With r2SCAN shifted to the HSE06 gap+SOC, we obtain for AlPbCa$_2$F$_9$ in P$\bar{1}$ an index of refraction at 589 nm along a principal axis tilted 45° from b of 1.57, an index of refraction at 46° to the a-axis for a wavelength of 589 nm of 1.58 and a n at 589 nm along the indicatrix axis 8° from the crystallographic c axis of 1.59.